Calculated properties

[PBE] TaNbO5 in P2_1/m, #11, +1.2% uniaxial strain along [010] (remark: doubtful): hole mass (harmonic mean over directions) = 2.287 m_e
[GFN1-xTB (tight binding)] Mo2S3Se, free-standing 2D crystal: hole mass (harmonic mean over directions) = 1.312 m_e
[LDA] MgZnO2 in Cm, #8: hole mass (harmonic mean over directions) = 0.835 m_e
[PBE+D4] KBeN in Cmce, #64 (remark: doubtful): hole mass (harmonic mean over directions) = 1.144 m_e
[GLLB-SC] Sn2Ge2SeTe3 in Cm, +0.75% uniaxial strain along [001]: hole mass (harmonic mean over directions) = 0.297 m_e
[PBE+U] beta-Zn2V2O7 in C2/m, #12, +3% biaxial strain in the (010) plane (remark: doubtful): hole mass (harmonic mean over directions) = 2.824 m_e
[LDA] NaSbTe2 in R-3m, +3.6% uniaxial strain along [0001]: hole mass (harmonic mean over directions) = 0.589 m_e, energy relative to the unstrained cell = 3.665 meV/atom, uniaxial stress, positive in tension = 1.163 GPa
[optB88-vdW+U] AuCuHgI4 in P222, #16, on the lattice of AgCuHgI4: hole mass (harmonic mean over directions) = 0.364 m_e